{"formula": "La₃S₆Y", "sg": "P3m1", "case": "biaxially strained by -1% in the (112̄0) plane", "xc": "DFT-r2SCAN", "static k value": 18.8}
{"formula": "Al₄BaS₄Se₄Sr", "sg": "C222", "xc": "DFT-PBEsol", "static k value": 8.9}
{"formula": "As₃Cd₂PSi₂", "sg": "C2", "xc": "DFT-PBEsol", "remark": "doubtful", "static k value": 15.3}
{"formula": "CK₄N₄Si", "sg": "C2/m", "xc": "DFT-r2SCAN", "static k value": 7.3}
{"formula": "Al₂AsGaN₂", "sg": "P2₁", "xc": "DFT-PBEsol", "static k value": 14.1}
{"formula": "Cd₃S₃SeZn", "sg": "P3m1", "case": "1 GPa", "xc": "r2SCAN+D4", "remark": "doubtful", "static k value": 9.0}
{"formula": "ordered Mg₀.₂Zn₀.₈S", "sg": "I4̄", "xc": "DFT-r2SCAN", "static k value": 8.1}
{"formula": "As₂BaMgSr", "sg": "Cmc2₁", "case": "1.5 GPa", "xc": "DFT-r2SCAN", "static k value": 14.6}